| Compound | Symmetry | Case | Method | Remark | Result |
|---|---|---|---|---|---|
| Zr3PdHg4 | I4/mmm | - | DFT-HSE06 | doubtful: it includes the strain energy of another functional's geometry | energy of mixing ΔE_mix (reference states: ZrHg and PdHg, both in space group P4/mmm) 50.08 meV/atom |
| K₃Na₂I₅ | Immm, no. 71 | - | DFT-PBEsol | - | electron band mass 0.30 m0 |
| Ba2PdCuN | P4/mmm | As substituting for N, 1 in 6 | SCAN+rVV10 | - | electronic density of states near the Fermi level (within about 0.4 eV) 0.243 states/eV per atom |
| CaRh₂Al₂ | P4/mbm, no. 127 | (100)-oriented surface, thickness t = 11.1 Å | DFT-PBEsol | - | electron work function 4.5 eV |
| Mg₂SeI₂ | P3̄m1, no. 164 | - | r2SCAN+D3(BJ) | - | elastic constant C44 7.34 GPa; Poisson's ratio νH in the Hill approximation 0.251 |
| Ge2Mg2S3Te | Cm | - | DFT-HSE06 | - | median photon energy of the optical transitions 4.350 eV |
| Ti₅In | Cmmm, no. 65 | - | DFT-PBEsol | - | atomic volume 17 A^3/atom |
| SmTl₉Te₆ | I4/m, no. 87 | - | DFT-PBEsol | - | electronic density of states near the Fermi level (within about 0.4 eV) 0.750 states/eV per atom; spin polarisation of the electronic states near the Fermi level 64.90 %; largest atomic spin magnetic moment 5.383 Bohr magnetons |